Relaxed structures from a DFT study of Mg on Ga's site at the Ga core of the Frank partial of vacancy type in GaAs (F-43m)

They can include metastable forms and reference structures, such as a clean host or a free molecule. Learned potentials proposed many of the starting structures, and made any amorphous part.

The defect in the dipole's cell (As308Ga307Mg, net moment 0.9 μB), relaxed in r2SCAN:
616
Lattice="21.3215 -21.2769 -1.8854 20.0624 21.2769 1.9412 0 0 16.0337" pbc="T T T"
Ga 26.279 -11.049 0.029
As 26.274 -8.593 0.034
Ga 28.52 -7.63 0.009
As 33.075 -7.452 0.024
Ga 7.862 -6.637 0.044
As 28.455 -5.224 0.038
Ga 23.998 -4.545 0.043
As 7.914 -4.168 0.032
Ga 30.519 -3.953 0.014
Ga 10.276 -3.613 -0.031
Ga 3.349 -2.957 0.029
As 24.11 -2.112 0.04
Ga 29.57 -1.718 0.011
Ga 26.378 -1.227 0.023
As 3.495 -0.472 0.042
As 37.702 -0.36 0.049
As 19.106 -18.343 0.091
Ga 21.49 -17.583 0.094
As 21.579 -15.119 0.073
Ga 23.934 -14.343 0.06
Ga 16.945 -14.097 0.079
As 23.961 -11.88 0.05
As 16.997 -11.631 0.072
Ga 19.343 -10.948 0.066
Ga 12.428 -10.397 0.079
As 19.372 -8.497 0.064
As 12.442 -7.942 0.091
Ga 21.694 -7.756 0.053
Ga 14.811 -7.386 0.061
Ga 35.29 -6.236 0.069
As 21.698 -5.31 0.055
As 14.844 -4.954 0.062
Ga 17.19 -4.324 0.068
As 35.306 -3.751 0.072
Ga 37.624 -2.872 0.081
As 17.248 -1.906 0.091
Ga 19.564 -1.171 0.069
Ga 12.703 -0.59 0.096
Ga 14.957 2.121 0.218
As 12.602 1.742 0.871
Ga 9.472 7.568 1.787
As 7.358 6.182 1.938
As 14.093 7.659 1.923
As 9.534 10.025 1.873
As 16.307 11.027 1.948
Ga 11.687 11.34 1.914
Ga 27.456 -14.293 2.034
As 27.47 -11.792 2.039
Ga 29.684 -10.628 2.01
As 29.756 -8.166 2.028
Ga 25.139 -7.774 2.041
Ga 31.891 -6.789 2.029
As 25.124 -5.323 2.05
Ga 27.377 -4.395 2.039
As 31.883 -4.269 2.024
As 4.505 -3.834 2.031
Ga 6.892 -3.164 2.034
Ga 34.105 -2.966 2.039
As 27.733 -1.967 2.03
Ga 23.001 -1.249 2.047
As 7.172 -0.651 2.023
As 34.087 -0.308 2.028
Ga 4.81 0.317 2.021
Ga 38.946 0.45 2.042
Ga 31.898 0.982 2.025
As 22.995 1.178 2.043
Ga 25.305 1.95 2.029
As 4.967 2.818 2.01
As 32.161 3.476 2.018
Ga 7.373 3.607 2.017
Ga 34.544 4.048 2.031
As 25.307 4.358 2.021
As 18.541 4.524 2.043
Ga 27.653 4.923 2.018
Ga 20.829 5.304 2.025
As 34.648 6.533 2.017
As 27.727 7.359 2.004
As 20.847 7.743 1.992
Ga 30.103 7.872 2.011
Ga 23.162 8.48 1.995
Ga 16.34 8.588 1.961
As 30.121 10.328 2.001
As 23.187 10.923 1.981
Ga 25.527 11.605 1.988
Ga 18.611 11.871 1.963
As 25.561 14.052 1.977
As 18.633 14.325 1.953
Ga 20.972 15.106 1.966
As 21.043 17.565 1.957
As 22.679 -18.408 2.103
Ga 17.937 -17.492 2.094
As 25.115 -15.149 2.067
As 18.059 -15.011 2.081
Ga 20.42 -14.28 2.078
As 20.473 -11.816 2.069
As 13.542 -11.329 2.073
Ga 22.808 -11.05 2.057
Ga 15.895 -10.713 2.075
As 22.83 -8.591 2.055
As 15.917 -8.262 2.076
As 8.956 -7.562 2.055
Ga 18.264 -7.621 2.069
Ga 11.305 -6.957 2.064
As 18.288 -5.184 2.073
As 11.322 -4.474 2.07
Ga 20.602 -4.453 2.061
Ga 13.731 -4.11 2.067
As 20.692 -2.018 2.063
As 13.707 -1.716 2.076
Ga 16.085 -1.071 2.082
As 16.259 1.32 2.094
Ga 18.527 2.095 2.062
Ga 13.994 5.265 2.127
As 11.571 4.745 2.536
As 12.747 1.5 3.387
As 10.85 6.881 3.663
Ga 12.896 8.279 3.907
As 12.894 10.711 3.924
As 15.154 14.233 3.949
As 19.968 20.875 3.949
Ga 26.271 -11.045 4.044
As 26.275 -8.585 4.046
As 12.443 -7.93 4.046
Ga 28.508 -7.59 4.024
As 33.073 -7.464 4.038
As 28.488 -5.191 4.037
Ga 30.555 -3.899 4.03
Ga 3.358 -2.96 4.031
Ga 29.545 -1.702 4.014
Ga 26.374 -1.235 4.041
As 3.502 -0.476 4.001
Ga 1.16 0.395 3.995
As 30.547 0.491 4.034
Ga 35.359 0.513 4.028
As 26.406 1.147 4.043
Ga 21.866 2.019 4.048
Ga 15.042 2.116 4.029
As 8.554 2.614 4.046
As 35.618 3.049 4.033
Ga 3.747 3.65 3.996
As 28.742 4.112 4.041
As 21.919 4.452 4.036
Ga 31.13 4.475 4.035
Ga 24.226 5.191 4.041
Ga 17.435 5.348 4.046
As 31.21 6.937 4.017
Ga 33.573 7.488 4.023
As 24.274 7.621 4
As 17.441 7.779 3.985
Ga 26.614 8.275 3.986
Ga 19.737 8.588 3.997
As 26.642 10.71 3.986
As 19.749 11.035 3.974
Ga 29.015 11.255 4.001
Ga 15.139 11.766 3.958
Ga 22.075 11.798 3.982
As 22.119 14.253 3.971
Ga 24.471 14.97 3.983
Ga 17.467 15.129 3.96
As 17.523 17.598 3.958
Ga 19.88 18.397 3.965
As 19.106 -18.345 4.102
Ga 21.491 -17.586 4.107
As 21.577 -15.121 4.085
Ga 23.933 -14.345 4.075
Ga 16.941 -14.107 4.083
As 23.957 -11.88 4.063
As 16.995 -11.64 4.076
Ga 19.341 -10.952 4.073
Ga 12.432 -10.384 4.06
As 19.372 -8.501 4.071
Ga 21.694 -7.759 4.061
Ga 14.808 -7.366 4.085
Ga 7.856 -6.632 4.059
Ga 35.283 -6.266 4.056
As 21.697 -5.313 4.065
As 14.833 -4.929 4.095
Ga 23.995 -4.548 4.055
Ga 17.183 -4.321 4.077
As 7.9 -4.16 4.063
As 35.283 -3.74 4.066
Ga 37.643 -2.854 4.062
As 24.105 -2.114 4.055
As 17.247 -1.903 4.068
Ga 19.562 -1.165 4.057
Ga 12.708 -0.784 4.136
As 37.711 -0.354 4.052
Ga 8.245 0.113 4.148
As 19.566 1.265 4.092
As 15.172 4.509 4.088
Ga 10.267 -3.637 4.177
Ga 11.028 3.092 4.251
As 10.353 -1.22 4.816
Ga 28.624 1.819 4.798
Ga 9.557 7.326 5.786
As 9.597 9.874 5.83
As 7.346 6.146 5.901
As 13.995 7.525 5.94
Ga 11.685 11.312 5.923
Ga 27.491 -14.313 6.047
As 27.486 -11.807 6.035
Ga 29.714 -10.671 5.955
As 29.769 -8.193 6.001
Ga 31.889 -6.788 6.038
Ga 27.4 -4.388 6.043
As 31.881 -4.265 6.044
As 4.475 -3.85 6.042
As 27.749 -1.96 6.043
As 34.135 -0.336 6.049
Ga 4.664 0.338 6.031
Ga 31.944 0.864 6.039
As 22.949 1.168 6.05
Ga 25.23 1.91 6.036
As 4.951 2.821 6
As 32.157 3.409 6.03
Ga 7.374 3.599 6.018
Ga 34.53 4.021 6.035
As 25.347 4.339 6.027
Ga 27.679 5.056 6.023
Ga 20.813 5.292 6.041
As 34.646 6.512 6.027
As 27.712 7.456 6.011
As 20.86 7.734 5.997
Ga 30.108 7.883 6.015
Ga 16.255 8.512 5.983
Ga 23.171 8.481 6.002
As 30.129 10.338 6.007
As 23.19 10.922 5.988
As 16.288 10.97 5.965
Ga 25.533 11.586 5.995
Ga 18.595 11.842 5.976
As 25.561 14.039 5.989
As 18.631 14.303 5.965
Ga 20.971 15.095 5.973
As 21.052 17.557 5.967
As 22.691 -18.407 6.115
Ga 17.935 -17.491 6.103
As 25.134 -15.15 6.075
As 18.057 -15.009 6.091
Ga 20.416 -14.278 6.087
As 20.472 -11.814 6.078
As 13.531 -11.308 6.077
Ga 22.806 -11.046 6.067
Ga 15.893 -10.727 6.079
As 22.832 -8.587 6.065
As 15.917 -8.282 6.077
Ga 25.14 -7.767 6.05
As 8.97 -7.569 6.061
Ga 18.261 -7.626 6.076
Ga 11.354 -7.087 6.078
As 25.141 -5.316 6.054
As 18.28 -5.191 6.079
As 11.407 -4.659 6.085
Ga 20.591 -4.459 6.066
Ga 13.742 -4.006 6.102
Ga 6.838 -3.165 6.065
Ga 34.077 -2.95 6.054
As 20.662 -2.025 6.069
As 13.857 -1.563 6.144
Ga 22.975 -1.258 6.055
Ga 16.206 -1.029 6.089
As 6.924 -0.635 6.084
Ga 38.957 0.449 6.06
As 16.06 1.373 6.136
Ga 18.393 2.11 6.08
As 18.512 4.534 6.069
Ga 13.898 5.077 6.075
As 12.109 3.433 6.386
As 10.382 -1.184 7.344
Ga 28.625 1.821 7.271
As 10.704 6.861 7.843
Ga 12.828 8.202 7.937
As 12.874 10.666 7.934
Ga 26.283 -11.045 8.044
As 26.284 -8.587 8.048
Ga 28.532 -7.624 8.022
As 28.501 -5.214 8.035
As 7.915 -4.168 8.05
As 35.282 -3.739 8.049
Ga 10.277 -3.613 7.987
Ga 3.357 -2.957 8.045
Ga 26.371 -1.229 8.039
Ga 8.332 0.209 7.964
Ga 1.158 0.396 8.037
As 30.544 0.492 8.042
As 26.407 1.152 8.031
As 8.585 2.822 8.046
As 35.618 3.047 8.039
Ga 3.767 3.65 8.005
As 28.741 4.118 8.011
As 21.926 4.45 8.04
Ga 31.131 4.477 8.02
Ga 24.231 5.189 8.014
As 31.21 6.939 8.017
Ga 33.569 7.503 8.022
As 24.272 7.62 8.012
As 17.453 7.773 7.982
Ga 26.612 8.272 8.031
Ga 19.746 8.582 7.992
As 26.638 10.706 8.011
As 19.753 11.028 7.981
Ga 29.009 11.252 8.008
Ga 15.115 11.754 7.957
Ga 22.076 11.791 7.99
As 15.144 14.237 7.951
As 22.114 14.245 7.981
Ga 24.461 14.958 7.987
Ga 17.466 15.126 7.964
As 17.509 17.598 7.956
Ga 19.881 18.4 7.965
As 19.994 20.879 7.957
As 19.107 -18.343 8.109
Ga 21.49 -17.582 8.111
As 21.58 -15.118 8.09
Ga 23.936 -14.34 8.076
Ga 16.945 -14.097 8.094
As 23.964 -11.877 8.066
As 16.997 -11.631 8.087
Ga 19.343 -10.948 8.082
Ga 12.427 -10.397 8.094
As 19.371 -8.498 8.079
As 12.441 -7.942 8.107
Ga 21.693 -7.756 8.068
As 33.068 -7.452 8.051
Ga 14.81 -7.386 8.077
Ga 7.863 -6.637 8.061
Ga 35.281 -6.264 8.068
As 21.694 -5.31 8.067
As 14.842 -4.955 8.079
Ga 23.992 -4.545 8.051
Ga 17.187 -4.324 8.086
Ga 30.556 -3.902 8.058
Ga 37.644 -2.855 8.073
As 24.104 -2.111 8.054
As 17.247 -1.906 8.108
Ga 29.547 -1.704 8.055
Ga 19.563 -1.17 8.086
Ga 12.703 -0.592 8.113
As 3.496 -0.471 8.059
As 37.712 -0.355 8.068
Ga 35.36 0.511 8.071
As 19.572 1.259 8.054
Ga 21.869 2.016 8.055
As 15.115 4.522 8.118
Ga 17.392 5.346 8.08
Ga 14.958 2.119 8.235
Ga 10.728 4.355 8.16
As 12.603 1.74 8.888
Ga 9.471 7.567 9.803
As 14.094 7.656 9.94
As 9.531 10.025 9.891
Ga 11.684 11.334 9.929
Ga 29.683 -10.628 10.031
As 29.755 -8.167 10.046
As 25.125 -5.322 10.05
Ga 27.378 -4.394 10.025
As 27.732 -1.967 10.043
As 7.172 -0.651 10.04
Ga 4.81 0.317 10.038
Ga 25.305 1.95 10.047
As 4.967 2.818 10.027
As 32.161 3.476 10.04
Ga 7.373 3.607 10.034
Ga 34.544 4.048 10.034
As 25.307 4.358 10.038
Ga 27.653 4.923 10.035
Ga 20.83 5.303 10.043
As 7.358 6.183 9.955
As 34.648 6.533 10.026
As 27.726 7.359 10.02
As 20.848 7.741 10.01
Ga 30.103 7.872 10.019
Ga 23.163 8.479 10.013
Ga 16.343 8.58 9.977
As 30.121 10.328 10.014
As 23.189 10.922 9.999
As 16.313 11.017 9.963
Ga 25.528 11.604 10.005
Ga 18.616 11.865 9.979
As 25.562 14.052 9.995
As 18.64 14.319 9.971
Ga 20.978 15.104 9.982
As 21.054 17.563 9.972
As 22.677 -18.409 10.12
Ga 17.946 -17.475 10.11
As 25.115 -15.15 10.084
As 18.066 -14.999 10.098
Ga 20.424 -14.273 10.095
Ga 27.456 -14.293 10.051
As 20.476 -11.81 10.085
As 27.47 -11.792 10.056
As 13.543 -11.327 10.088
Ga 22.811 -11.047 10.072
Ga 15.897 -10.711 10.091
As 22.831 -8.589 10.069
As 15.917 -8.26 10.092
Ga 25.14 -7.773 10.053
As 8.956 -7.563 10.072
Ga 18.265 -7.62 10.085
Ga 11.306 -6.958 10.082
Ga 31.889 -6.79 10.066
As 18.289 -5.183 10.09
As 11.322 -4.474 10.088
Ga 20.603 -4.453 10.076
As 31.881 -4.272 10.067
Ga 13.731 -4.11 10.085
As 4.505 -3.834 10.05
Ga 6.892 -3.165 10.052
Ga 34.103 -2.966 10.07
As 20.692 -2.017 10.08
As 13.708 -1.716 10.094
Ga 23.001 -1.249 10.064
Ga 16.085 -1.072 10.1
As 34.086 -0.308 10.069
Ga 38.946 0.45 10.078
Ga 31.899 0.982 10.05
As 22.995 1.178 10.061
As 16.26 1.319 10.112
Ga 18.527 2.094 10.081
As 18.542 4.522 10.062
Ga 13.994 5.263 10.144
As 11.57 4.745 10.553
As 12.747 1.5 11.404
As 10.849 6.882 11.679
Ga 12.896 8.279 11.922
As 12.893 10.711 11.939
Ga 28.496 -7.596 12.037
As 28.442 -5.201 12.034
As 35.301 -3.749 12.046
Ga 3.349 -2.96 12.046
As 3.5 -0.476 12.017
Ga 1.158 0.393 12.014
Ga 15.043 2.116 12.047
As 35.63 3.09 12.037
Ga 3.745 3.649 12.013
Ga 31.126 4.498 12.046
As 31.209 6.953 12.029
Ga 33.576 7.49 12.036
As 24.275 7.621 12.018
As 17.441 7.779 12.005
Ga 26.615 8.274 12.004
Ga 19.737 8.588 12.015
As 26.642 10.709 12.003
As 19.749 11.035 11.993
Ga 29.015 11.254 12.017
Ga 15.138 11.767 11.963
Ga 22.075 11.798 12
As 15.152 14.233 11.955
As 22.119 14.253 11.99
Ga 24.472 14.969 12
Ga 17.466 15.13 11.97
As 17.521 17.598 11.958
Ga 19.879 18.397 11.968
As 19.968 20.876 11.965
As 19.103 -18.345 12.119
Ga 21.487 -17.587 12.124
As 21.577 -15.121 12.102
Ga 23.931 -14.347 12.091
Ga 16.945 -14.097 12.1
As 23.954 -11.882 12.08
As 16.999 -11.633 12.093
Ga 26.267 -11.049 12.06
Ga 19.345 -10.947 12.09
Ga 12.435 -10.385 12.077
As 26.266 -8.591 12.06
As 19.374 -8.497 12.087
As 12.444 -7.931 12.063
Ga 21.697 -7.756 12.076
As 33.078 -7.465 12.066
Ga 14.81 -7.366 12.103
Ga 7.855 -6.633 12.076
Ga 35.288 -6.236 12.055
As 21.702 -5.311 12.078
As 14.835 -4.929 12.112
Ga 24.002 -4.547 12.063
Ga 17.186 -4.321 12.095
As 7.899 -4.161 12.081
Ga 30.517 -3.95 12.073
Ga 37.62 -2.87 12.055
As 24.111 -2.113 12.069
As 17.249 -1.903 12.086
Ga 29.569 -1.716 12.056
Ga 19.564 -1.165 12.075
Ga 26.38 -1.232 12.058
As 37.7 -0.358 12.07
As 30.561 0.49 12.065
Ga 35.366 0.573 12.062
As 26.411 1.149 12.059
As 19.567 1.264 12.11
Ga 21.867 2.018 12.066
As 8.554 2.614 12.063
As 28.742 4.111 12.057
As 15.172 4.509 12.106
As 21.919 4.452 12.054
Ga 24.227 5.19 12.058
Ga 17.435 5.348 12.064
Ga 10.266 -3.638 12.195
Ga 12.708 -0.784 12.153
Ga 8.245 0.113 12.165
Ga 11.027 3.093 12.268
As 10.352 -1.22 12.833
Ga 28.631 1.815 12.814
Ga 9.557 7.327 13.803
As 9.598 9.873 13.848
As 7.346 6.145 13.918
Ga 11.687 11.318 13.939
Ga 29.705 -10.683 13.973
As 29.743 -8.215 14.018
Ga 4.663 0.337 14.047
As 4.95 2.82 14.016
As 32.149 3.468 14.046
Ga 7.372 3.599 14.034
As 25.348 4.339 14.044
Ga 27.68 5.054 14.04
As 34.65 6.526 14.044
As 13.994 7.529 13.957
As 27.713 7.454 14.028
As 20.86 7.735 14.015
Ga 30.108 7.889 14.032
Ga 16.252 8.52 13.998
Ga 23.171 8.481 14.019
As 30.13 10.342 14.024
As 23.189 10.922 14.006
As 16.282 10.98 13.98
Ga 25.532 11.586 14.013
Ga 18.59 11.848 13.992
As 25.56 14.039 14.007
As 18.623 14.309 13.982
Ga 20.965 15.098 13.989
As 21.041 17.56 13.981
As 22.688 -18.409 14.131
Ga 17.944 -17.474 14.121
As 25.132 -15.153 14.092
As 18.063 -14.997 14.107
Ga 20.42 -14.272 14.103
Ga 27.488 -14.317 14.064
As 20.474 -11.81 14.095
As 27.479 -11.814 14.053
As 13.533 -11.306 14.096
Ga 22.807 -11.045 14.084
Ga 15.896 -10.724 14.097
As 22.83 -8.587 14.082
As 15.919 -8.279 14.095
Ga 25.138 -7.769 14.067
As 8.97 -7.57 14.078
Ga 18.264 -7.625 14.093
Ga 11.355 -7.087 14.095
Ga 31.842 -6.819 14.055
As 25.13 -5.319 14.071
As 18.286 -5.19 14.096
As 11.408 -4.66 14.102
Ga 20.599 -4.459 14.083
Ga 27.388 -4.395 14.061
As 31.821 -4.361 14.059
Ga 13.743 -4.006 14.119
As 4.468 -3.849 14.059
Ga 6.833 -3.166 14.081
Mg 33.994 -2.846 14.075
As 20.667 -2.026 14.086
As 27.746 -1.967 14.061
Ga 22.982 -1.26 14.072
Ga 16.207 -1.029 14.107
As 6.923 -0.636 14.101
As 34.142 -0.189 14.064
Ga 38.95 0.444 14.076
Ga 31.971 0.947 14.056
As 22.952 1.167 14.067
Ga 25.233 1.909 14.053
Ga 18.393 2.11 14.098
Ga 34.535 4.037 14.052
As 18.512 4.535 14.088
Ga 13.897 5.079 14.092
Ga 20.813 5.293 14.059
As 13.857 -1.563 14.161
As 16.06 1.373 14.153
As 12.109 3.433 14.402
Ga 28.631 1.817 15.289
As 10.382 -1.184 15.36
As 10.704 6.861 15.86
Ga 8.331 0.209 15.981
As 30.56 0.489 16.044
As 26.411 1.153 16.049
Ga 3.763 3.648 16.022
As 28.742 4.117 16.029
Ga 31.126 4.499 16.042
Ga 24.232 5.189 16.03
As 31.209 6.954 16.04
Ga 33.572 7.505 16.042
As 24.272 7.62 16.029
As 17.449 7.78 15.999
Ga 12.828 8.206 15.953
Ga 26.613 8.271 16.048
Ga 19.743 8.586 16.008
As 12.875 10.669 15.951
As 26.638 10.706 16.028
As 19.748 11.032 15.997
Ga 29.009 11.251 16.027
Ga 15.111 11.773 15.973
Ga 22.072 11.794 16.006
As 22.108 14.248 15.997
As 15.133 14.253 15.967
Ga 24.457 14.959 16.004
Ga 17.453 15.139 15.98
As 17.49 17.609 15.973
Ga 19.862 18.398 15.982
As 19.99 20.878 15.973
Ga 1.156 0.394 16.051
Ga 35.367 0.571 16.068
As 19.573 1.259 16.071
Ga 21.871 2.016 16.071
As 8.584 2.822 16.062
As 35.63 3.087 16.068
As 21.927 4.449 16.057
As 15.114 4.525 16.135
Ga 17.391 5.351 16.096
Ga 10.729 4.355 16.177
